Computed values

formula	space group	case	functional	remark	ΔE_sub [eV]
MgLa₂Ir₃Ge₄	No. 115	Cd incorporated on the Mg sublattice, 1 in 4	HSE06	-	0.57
MgScPt	No. 157	In incorporated on the Mg sublattice, 1 in 9	vdW-DF3-opt1	doubtful: it includes the strain energy of another functional's geometry	-0.09
Ba4Hf3S10	I4/mmm	In substituting for Hf (site 2 of 2), 1 in 6	mBEEF	doubtful: it includes the strain energy of another functional's geometry	4.84
1T-PtS₂	No. 164	Ca incorporated on the Pt sublattice, 1 in 9	r2SCAN+rVV10	doubtful	-0.79